Calculated properties

Q: What does r2SCAN with a full core hole give for an O atom (of a hydroxyl; neighbours Zn at 1.98 Å (which has 4 O), In at 2.20 Å (6 O), In at 2.46 Å (6 O); H at 0.980 Å; 0.98 Å from the defect) at interstitial H (charge +1; as a hydroxyl; nearest metals Zn at 2.4 Å, In at 2.7 Å, In at 2.9 Å, Zn at 2.9 Å and In at 2.9 Å) in amorphous InGaZnO4 (a-InGaZnO4) (remark: such values missed their lab check; a learned potential made the glass; includes a lasting rearrangement of the glass)?
A: The O K-edge XAS onset shift vs. the same atom in the defect-free structure is 1.61 eV and the O K-edge XAS centroid shift vs. the same atom in the defect-free structure is 0.77 eV.